Calculated properties

Compound	Space group	Functional	Remark	Formation energy from the elements [eV/atom]
WGeSi	I4mm, #107	PET-OMAD-S (machine-learned potential)	-	-0.22
TiV7Al4C4	Pm	r2SCAN meta-GGA	-	-0.64
TaVTe5Se3	P1, #1	DFT (PBE)	-	-0.31
ordered InTe0.5Se0.25S0.25	Pm, #6	PBEsol+D3(BJ)	doubtful: it includes the strain energy of another functional's geometry	-0.32